r2SCAN meta-GGA predicts that an O vacancy with added S near the interface of amorphous HfO2 on amorphous In3GaZn2O8 (0.1 Å into the amorphous HfO2 from interface 1) (remark: one site in one model; a lower structure may be missing; includes a wider rearrangement of the stack; not checked against measurements) has a passivation reaction energy (negative if exothermic) exchanging atoms with orthorhombic S8 (Fermi level at mid-gap of amorphous In3GaZn2O8) of 1.50 eV and a H2S passivation energy with H2 as by-product, negative when exothermic, Fermi level mid-gap in amorphous In3GaZn2O8 of 1.78 eV.
HISS predicts that an O vacancy with added S near the interface of amorphous SiO2 on amorphous InGaZnO4 (model 2) (1.7 Å into the amorphous SiO2 from interface 1) (remark: one site in one model; includes a wider rearrangement of the stack; not checked against measurements) has a passivation reaction energy (negative if exothermic) exchanging atoms with orthorhombic S8 (Fermi level at mid-gap of amorphous InGaZnO4) of -0.81 eV and a H2S passivation energy with H2 as by-product, negative when exothermic, Fermi level mid-gap in amorphous InGaZnO4 of -0.32 eV.
r2SCAN meta-GGA predicts that near-interfacial V_O defect with one S atom added, a-HfO2 on a-InGa3Zn2O8 (in the amorphous HfO2, 0.2 Å away from interface 1) (remark: one site in one model; includes a wider rearrangement of the stack; a lower structure may be missing; not checked against measurements) has a passivation reaction energy (negative if exothermic) exchanging atoms with orthorhombic S8 (Fermi level at mid-gap of amorphous InGa3Zn2O8) of -1.43 eV and a H2S passivation energy with H2 as by-product, negative when exothermic, Fermi level mid-gap in amorphous InGa3Zn2O8 of -1.15 eV.
HSE06 hybrid DFT predicts that a Si dangling bond (backed by two Ge and one O) with added S near the interface of HfO2/SiO2 on Si0.75Ge0.25(001) strained to Si (0.4 Å into the Si0.75Ge0.25 from interface 4, the lower (001) face of Si0.75Ge0.25 against SiO2) (remark: one site in one model; the site was built around H, so may be tight; a lower structure may be missing; not checked against measurements) has a passivation reaction energy (negative if exothermic) exchanging atoms with orthorhombic S8 (Fermi level at mid-gap of Si0.75Ge0.25) of -1.57 eV and a passivation reaction energy (negative if exothermic) from H2S, releasing H2 (Fermi level at mid-gap of Si0.75Ge0.25) of -1.14 eV.
r2SCAN meta-GGA gives near-interfacial V_O defect with one S atom added, a-HfO2 on a-In2O3 (in the amorphous HfO2, 2.0 Å away from interface 1) (remark: one site in one model; a lower structure may be missing; not checked against measurements) a passivation reaction energy (negative if exothermic) exchanging atoms with orthorhombic S8 (Fermi level at mid-gap of amorphous In2O3) of -0.96 eV and a H2S passivation energy with H2 as by-product, negative when exothermic, Fermi level mid-gap in amorphous In2O3 of -0.67 eV.
HISS gives a regular silicon-silicon bond with extra sulfur close to the interface between SiO2 and Si(001) (model 2) (1.9 Å from interface 1 on the Si side) (remark: one site in one model; the passivant doesn't stay bonded at the defect; the defect moves or rebonds away from this site; not checked against measurements) a passivation reaction energy (negative if exothermic) exchanging atoms with orthorhombic S8 (Fermi level at mid-gap of Si) of -0.57 eV and a passivation reaction energy (negative if exothermic) from H2S, releasing H2 (Fermi level at mid-gap of Si) of -0.07 eV.
r2SCAN meta-GGA predicts that near-interfacial V_O defect with one S atom added, a-Al2O3 on a-InGaZnO4 (in the amorphous InGaZnO4, 6.4 Å away from interface 1) (remark: one site in one model; the defect moves or rebonds away from this site; a lower structure may be missing; its depth differs with its charge; not checked against measurements) has a passivation reaction energy (negative if exothermic) exchanging atoms with orthorhombic S8 (Fermi level at mid-gap of amorphous InGaZnO4) of 1.30 eV and a H2S passivation energy with H2 as by-product, negative when exothermic, Fermi level mid-gap in amorphous InGaZnO4 of 1.58 eV.